formula & space group & functional & theoretical E_gap [eV] \\
\hline
Cs3Sr2Br4Cl3 & Imm2 & HSE06 & 5.67 \\